Computed values

Task: estimate the DFT (PBEsol) result for AlIn3P2Sb2 in #42.
Answer: mean distance from Al to its 4 nearest neighbours 2.523 Å

Q: What does DFT (PBEsol) give for InAl5N6 in #8?
A: The mean distance from Al to its 4 nearest neighbours is 1.911 Å.

Q: What does DFT (PBE) give for InAl3P4 in #8?
A: The mean distance from Al to its 4 nearest neighbours is 2.400 Å.

Task: estimate the DFT (PBEsol) result for In4Al2PAs5 in #8.
Answer: mean distance from Al to its 4 nearest neighbours 2.467 Å